Within TM, Co2 Fe1 Ni1 (I-4m2) is found to have a net spin moment of 1.62 μ_B/atom. Within AM05, Co2 Ni3 Pt1 (P3m1) (-3.6% biaxial strain in the (0001) plane) is found to have a net spin moment of 0.90 μ_B/atom. Within HSE06, Co2 Mn1 Os4 Pd1 (I4/mmm) (remark: doubtful: the cell isn't fully relaxed) is found to have a net spin moment of 1.03 μ_B/atom. CmPt2 (Fd-3m) (at 6 GPa) was studied in HSE06, where its net spin moment equals 2.37 μ_B/atom.